{"compound": "tetragonal Ni2TiMgSb2", "space_group": "#122", "method": "r²SCAN", "magnetic moment per atom [μ_B/atom]": 0.0}